Computed values

- F1 Na3 O3 Se1 (space group R3m, #160): r2SCAN ΔE$_f$ -1.93 eV/atom
- orthorhombic As$_2$O$_5$, gap: G0W0, wavelength: 230, thickness: 500: an independent-particle absorption spectrum (r2SCAN, shifted to G0W0's gap) computed offset of the absorption edge above E$_g$ 0.86 eV, real refractive index (230 nm) 1.98, Δn at 230 nm 0.010
- Cl1 Li1 Mg1 S1 (space group Pmc2$_1$, #26): r2SCAN magnetic moment per atom 0.00 μ_B/atom
- cesium sodium lead telluride (CsNaPb$_2$Te$_3$) (space group R3m, #160): r2SCAN ε$_∞$ 9.28, lowest Γ-point optical vibrational wavenumber 27 cm-1, wavenumber of the highest vibrational mode at the Brillouin zone center with TO–LO splitting 237 cm-1
- intermetallic HfNbMo$_4$ (space group F$\bar{4}$3m, #216): r2SCAN magnetic moment per atom 0.00 μ_B/atom
- rubidium silver scandium fluoride (Rb$_2$AgScF$_6$) (space group R$\bar{3}$, #148): the Bethe-Salpeter equation (on r2SCAN's bands) E$_b$^BSE (lowest singlet exciton) 2.871 eV, E(first bright exciton) − E(S$_1$) 2270 meV, total oscillator strength per unit volume of the lowest-energy bright exciton 0.16 per nm³, polarization-maximized oscillator strength of the lowest bright excitonic transition 0.2 per nm³, E(S$_1$) − E(T$_1$) 509.9 meV
- radium cerium nitride (RaCeN$_2$) (space group P6$_3$/mmc, #194): r2SCAN crystal density 8.49 g/cc, ΔE vs. competing phases -30 meV per atom, E$_{coh}$ per atom 4.88 eV/atom
- thallium rhenium oxide (TlReO$_4$) (space group P$\bar{4}$, #81): r2SCAN, of the electrons alone, at long wavelengths RI 1.840, refractive index anisotropy (Δn) 0.002
- strontium tin sulfide (Sr$_3$SnS$_4$) (space group Pm$\bar{3}$m, #221): r2SCAN+rVV10 average electron effective mass 0.24 m0
- intermetallic Tc$_6$RuRh (space group P$\bar{6}$m2, #187): anisotropic Eliashberg theory in r2SCAN superconducting transition temperature from anisotropic Eliashberg theory with the r2SCAN functional 8.1 K
- B1 C57 Cd1 Na7 (space group P1, #1): r2SCAN mean atomic volume 11.2 Å³/atom
- Cd1 Mg1 Se6 Si2 (space group C2, #5): r2SCAN with independent particles and HSE06's gap, where absorption reaches 1 per μm (remark: by direct transitions alone, 0.27 eV above the indirect gap) absorption onset (α = 1 μm⁻¹) 3.46 eV
- La3Th (space group Pm-3n): r2SCAN+rVV10 ΔE$_f$ 0.16 eV/atom
- Bi2 Br1 F5 (space group Pm, #6): HSE06 with spin-orbit coupling fraction of the CBM spin texture along a single axis (HSE06) 97 %, HSE06 spin-splitting energy ΔE at the CBM 111 meV, HSE06 band gap including spin-orbit coupling 3.85 eV, HSE06 spin splitting at the valence band maximum 226 meV, Rashba parameter at the conduction band minimum (HSE06) 0.74 eV Å, overall single-axis fraction of the CBM spin texture (HSE06) 79 %
- LaBi3 (space group Pm-3m): r2SCAN resistivity ρ at 300 K 34.8 μΩ-cm
- LaRuSi (space group P4/nmm): r2SCAN+rVV10 crystal density 6.98 g/cc, ΔE vs. competing phases -35 meV per atom, E$_{coh}$ per atom 6.08 eV/atom, total density of states (TDOS) at E$_F$ 0.73 per eV per atom